Simulation summary

PBE gives an orthorhombic CrCTe(100) slab [Pmn21] (thickness t = 8.5 Å) a density of states within about 0.2 eV of the Fermi level of 0.380 states/eV per atom, a spin polarisation near the Fermi level of 75.87 % and a largest spin moment on one atom of 2.252 μB.

PBEsol predicts that Al5InP4As2 [Cm] has a density of 3.287 g/cm³, a mean distance to the nearest neighbour of 2.400 Å, a lattice constant a of 14.69 Å, a lattice constant b of 3.960 Å, a lattice constant c of 9.440 Å and a β of the conventional cell of 105.6 °.

PBE+D3(BJ) predicts that a rhombohedral ZnSiN2(11-20) slab [R-3m] (thickness t = 7.1 Å) has an electron affinity of 4.40 eV.

r2SCAN predicts that a tetragonal ordered Hf0.5Zr0.5C(110) slab [P4/mmm] (thickness t = 9.3 Å) has a work function of 4.05 eV.

PBE predicts that a tetragonal Sr2TiNbO6(100) slab [I4/m] (thickness t = 11.3 Å) has a surface energy of 1.10 J/m2.

PBEsol predicts that monoclinic ordered SnSe0.5Te0.25S0.25 [C2/m] has a calculated band gap of 0.00 eV.

PBEsol predicts that tetragonal ordered CuAl0.5In0.5Se2 [I-4] has a volume of 22.6 Å³/atom.

PBEsol predicts that a D023 HfAl3(100) slab [I4/mmm] (thickness t = 10.0 Å) has a work function of 4.05 eV.